Simulation summary

formula; case; method; remark; result
tetragonal BaTiO3(001) thin film (space group P4mm) with platinum (001) top and bottom electrodes shorted together; 17 cation monolayers, TiO2 terminal planes, fcc Pt electrodes at the film's in-plane lattice, atomically sharp monodomain model, top-interface terminating cations all swapped for Sn, P↑ (toward the top interface); PBEsol on r²SCAN+rVV10 geometries; the same calculation in HSE06 missed its lab check; "electron barrier (interface that the polarization points away from) 0.36 eV; electron barrier (interface that the polarization points toward) 1.34 eV; hole barrier (interface that the polarization points away from) 1.48 eV; hole barrier (interface that the polarization points toward) 0.50 eV"
wurtzite-type Al0.67Sc0.33N(0001) capacitor with Ti-terminated TiN(111) electrodes at zero bias; 8 cation planes thick, ordered alloy with zigzag chains of the rarer cation, rock-salt TiN strained to fit the film, abrupt single-domain model, with 1/3 N removed and 1/3 O added for each outermost cation at its top interface, polarized away from the top interface; r²SCAN+rVV10; "the same calculation in HSE06 missed its lab check; the electrode is strained by up to 5.6%"; "electron barrier (interface that the polarization points away from) 0.42 eV; electron barrier (interface that the polarization points toward) 1.81 eV; hole barrier (interface that the polarization points away from) 3.01 eV; hole barrier (interface that the polarization points toward) 1.62 eV"
wurtzite-structured Al0.75Y0.25N(0001) thin film with boron-terminated ZrB2(0001) top and bottom electrodes shorted together; single-domain ordered alloy film of 8 cation planes, less abundant cation in zigzag chains, atomically sharp contacts to AlB2-type ZrB2 strained to the film; RPBE on r²SCAN+rVV10 geometries; "the same calculation in HSE06 missed its lab check; the electrode is strained by up to 5.6%"; "electron barrier (interface that the polarization points away from) 0.81 eV; electron barrier (interface that the polarization points toward) 1.79 eV; hole barrier (interface that the polarization points away from) 2.04 eV; hole barrier (interface that the polarization points toward) 1.06 eV"
shorted MIM structure with cobalt-terminated CoAl(001) plates and a (001)-oriented P4mm PbTiO3 insulator; 16-cation-plane film, TiO2-terminated at the bottom and PbO-terminated at the top, CoAl (CsCl type) strained to the film in-plane lattice, sharp interfaces, single domain, polarization down, away from the top electrode; PBEsol on r²SCAN+rVV10 geometries; "the same calculation in HSE06 missed its lab check; sensitive to spin; carriers spilled into the film in r2SCAN+rVV10, so barriers and fields reflect a pinned band edge, not the interface"; "electron barrier (interface that the polarization points away from) 0.52 eV; electron barrier (interface that the polarization points toward) -0.36 eV; hole barrier (interface that the polarization points away from) 1.13 eV; hole barrier (interface that the polarization points toward) 2.02 eV"
Pca2_1 Hf0.5Zr0.5O2(001) ferroelectric capacitor with RuAl(110) top and bottom electrodes in short circuit; N = 8 cation planes, ordered alloy, CsCl-type RuAl electrodes strained to the film, abrupt, single domain, P zero in cubic fluorite, 1/2 extra N per outermost cation at the top interface, P pointing away from the bottom interface; r²SCAN+rVV10; the same calculation in HSE06 missed its lab check; "electron barrier (interface that the polarization points away from) 1.61 eV; electron barrier (interface that the polarization points toward) 1.39 eV; hole barrier (interface that the polarization points away from) 3.01 eV; hole barrier (interface that the polarization points toward) 3.23 eV"
(001)-oriented polar orthorhombic ZrO2 (space group Pca2_1) between short-circuited zirconium-terminated ZrB2(0001) electrodes; 8 cation layers thick, AlB2-type ZrB2 strained to match the film, abrupt interfaces, single domain, polarization referenced to cubic fluorite; r²SCAN+rVV10; "the same calculation in HSE06 missed its lab check; the film became distorted at an interface"; "electron barrier (interface that the polarization points away from) 0.87 eV; electron barrier (interface that the polarization points toward) 0.46 eV; hole barrier (interface that the polarization points away from) 3.52 eV; hole barrier (interface that the polarization points toward) 3.92 eV"
(001)-oriented polar orthorhombic Hf0.5Zr0.5O2 (space group Pca2_1) between short-circuited oxygen-terminated RuO2(100) electrodes; 8 cation planes thick, ordered alloy, rutile RuO2 strained to fit the film, abrupt single-domain model, polarization counted from cubic fluorite, with 1/2 O removed and 1/2 N added for each outermost cation at its top interface, polarized toward the top interface; PBEsol with a finer k-mesh on r²SCAN+rVV10 geometries; "the same calculation in HSE06 missed its lab check; an electrode reconstructed; the film became distorted at an interface"; "electron barrier (interface that the polarization points away from) 3.30 eV; electron barrier (interface that the polarization points toward) 1.64 eV; hole barrier (interface that the polarization points away from) 0.74 eV; hole barrier (interface that the polarization points toward) 2.40 eV"
a shorted capacitor of wurtzite Ga0.67Sc0.33N (0001) between Ir-ended IrAl(001) electrodes; 8 cation planes thick, ordered alloy with zigzag chains of the rarer cation, CsCl-type IrAl strained to fit the film, abrupt single-domain model; LDA on r²SCAN+rVV10 geometries; the same calculation in HSE06 missed its lab check; "electron barrier (interface that the polarization points away from) 1.85 eV; electron barrier (interface that the polarization points toward) 1.67 eV; hole barrier (interface that the polarization points away from) 1.24 eV; hole barrier (interface that the polarization points toward) 1.42 eV"
a shorted capacitor of wurtzite AlN (0001) between Pt(111) electrodes; 8 cation planes thick, fcc Pt strained to fit the film, single domain, with 1/3 O added for each outermost cation at its top interface, polarized away from the top interface; RPBE on r²SCAN+rVV10 geometries; "the same calculation in HSE06 missed its lab check; an electrode reconstructed; an interface reacted"; "electron barrier (interface that the polarization points away from) 2.89 eV; electron barrier (interface that the polarization points toward) 3.03 eV; hole barrier (interface that the polarization points away from) 1.45 eV; hole barrier (interface that the polarization points toward) 1.32 eV"
RuAl(110)/wz-ZnO(0001)/RuAl(110) stack in short circuit; 8 cation planes in the film, lattice mismatch taken up by straining the CsCl-type RuAl, sharp-interface monodomain model; PBEsol with a finer k-mesh on r²SCAN+rVV10 geometries; "the same calculation in HSE06 missed its lab check; the electrode is strained by up to 6.2%; an electrode reconstructed; carriers spilled into the film in r2SCAN+rVV10, so barriers and fields reflect a pinned band edge, not the interface"; "electron barrier (interface that the polarization points away from) -1.00 eV; electron barrier (interface that the polarization points toward) 0.00 eV; hole barrier (interface that the polarization points away from) 1.70 eV; hole barrier (interface that the polarization points toward) 0.70 eV"
tetragonal PbZr0.5Ti0.5O3(001) thin film (space group P4mm) with vanadium (001) top and bottom electrodes shorted together; 17 cation planes thick, ending in PbO, ordered alloy, bcc V strained to fit the film, single domain; PBEsol on r²SCAN+rVV10 geometries; "the same calculation in HSE06 missed its lab check; the electrode is strained by up to 5.3%; an interface reacted"; "electron barrier (interface that the polarization points away from) 0.74 eV; electron barrier (interface that the polarization points toward) 0.42 eV; hole barrier (interface that the polarization points away from) 1.65 eV; hole barrier (interface that the polarization points toward) 1.98 eV"
wurtzite-type Zn0.67Mg0.33O(0001) capacitor with Zr-terminated ZrN(111) electrodes at zero bias; monodomain film with 8 cation planes, chemically ordered with the minority cation in zigzag chains, lattice mismatch taken up by straining the rocksalt ZrN; r²SCAN+rVV10; "the same calculation in HSE06 missed its lab check; an interface reacted; carriers spilled into the film in r2SCAN+rVV10, so barriers and fields reflect a pinned band edge, not the interface"; "electron barrier (interface that the polarization points away from) -0.09 eV; electron barrier (interface that the polarization points toward) -0.92 eV; hole barrier (interface that the polarization points away from) 2.23 eV; hole barrier (interface that the polarization points toward) 3.06 eV"
short-circuited RuO2(100)/HfO2(001)/RuO2(100) capacitor with O-terminated electrodes and monoclinic P21/c HfO2; 8 cation planes thick, clamped to the polar phase's lattice, twofold axis a along the polar phase's long axis, rutile RuO2 strained to fit the film, single domain; PBEsol on r²SCAN+rVV10 geometries; "the same calculation in HSE06 missed its lab check; an electrode reconstructed; an interface reacted"; "electron barrier (mean of both interfaces) 2.59 eV; hole barrier (mean of both interfaces) 1.47 eV"
shorted MIM structure with nickel-terminated NiAl(001) plates and a (001)-oriented P4mm PbZr0.5Ti0.5O3 insulator; 17 cation planes thick, ending in (Zr,Ti)O2, ordered alloy, CsCl-type NiAl strained to fit the film, abrupt single-domain model; PBEsol with a finer k-mesh on r²SCAN+rVV10 geometries; "the same calculation in HSE06 missed its lab check; carriers spilled into the film in r2SCAN+rVV10, so barriers and fields reflect a pinned band edge, not the interface"; "electron barrier (interface that the polarization points away from) 1.14 eV; electron barrier (interface that the polarization points toward) -0.12 eV; hole barrier (interface that the polarization points away from) 1.28 eV; hole barrier (interface that the polarization points toward) 2.54 eV"
a shorted capacitor of polar (Pca21) HfO2 (001) between NiO2-ended LaNiO3(001) electrodes; 8 cation planes thick, cubic perovskite LaNiO3 strained to fit the film, abrupt single-domain model, polarization counted from cubic fluorite; HSE06 band edges on the r²SCAN+rVV10 line-up; "this method missed its lab check; the electrode is strained by up to 6.6%; an electrode reconstructed; sensitive to spin; a band edge is near the Fermi level in r2SCAN+rVV10, so carriers may spill into the film"; "electron barrier (interface that the polarization points away from) 5.27 eV; electron barrier (interface that the polarization points toward) 5.09 eV; hole barrier (interface that the polarization points away from) 0.85 eV; hole barrier (interface that the polarization points toward) 1.03 eV"
(001)-oriented polar orthorhombic Hf0.5Zr0.5O2 (space group Pca2_1) between short-circuited (110)-oriented tungsten electrodes; 8 cation planes thick, ordered alloy, bcc W strained to fit the film, abrupt single-domain model, polarization counted from cubic fluorite, with V in place of all the outermost cations and 1/2 O added for each outermost cation at its top interface, polarized toward the top interface; LDA on r²SCAN+rVV10 geometries; "the same calculation in HSE06 missed its lab check; sensitive to spin"; "electron barrier (interface that the polarization points away from) 1.29 eV; electron barrier (interface that the polarization points toward) 2.16 eV; hole barrier (interface that the polarization points away from) 2.72 eV; hole barrier (interface that the polarization points toward) 1.85 eV"